Formula; Case; Method; Remark; Result
Si(111) with a full layer of F, one on each top Si atom; etch step (*Si)3Si• + HBr(g) → (*Si)3SiBr + H(g) (the dangling bond taking Br from HBr), 1.15 nm² cell; transition-state theory on RPBE//r2SCAN+rVV10; "r2SCAN+rVV10 missed its lab check on barriers; semilocal DFT tends to lower or remove radicals' barriers"; "log10 of the rate of crossing the barrier in s⁻¹ (from the gas at 1 Torr, per free site, 25 °C) -7.4; log10 of the rate of crossing the barrier in s⁻¹ (from the gas at 1 Torr, per free site, 250 °C) -2.5; log10 of the rate of crossing the barrier in s⁻¹ (from the gas at 1 Torr, per free site, 600 °C) 0.4"
(101)-oriented alpha-cristobalite SiO2 with a silanol number of 4.9 OH/nm2 (all single silanols); "reaction O-Si(OEt)3* + H → O-Si(OEt)2(OCHMe)* + H2 (hydrogen abstraction by a radical; following O-H* + Si(OEt)4 → O-Si(OEt)3* + EtOH; the grafted Si is bonded to one O of the surface), 1.63 nm² cell"; transition-state theory on RPBE//r2SCAN+rVV10; not checked against measurements; "log10 of the rate of crossing the barrier in s⁻¹ (from the gas at 1 Torr, per free site, 100 °C) 4.9; log10 of the rate of crossing the barrier in s⁻¹ (from the gas at 1 Torr, per free site, 200 °C) 5.1; log10 of the rate of crossing the barrier in s⁻¹ (from the gas at 1 Torr, per free site, 300 °C) 5.2; log10 of the rate of crossing the barrier in s⁻¹ (from the gas at 1 Torr, per free site, 400 °C) 5.3"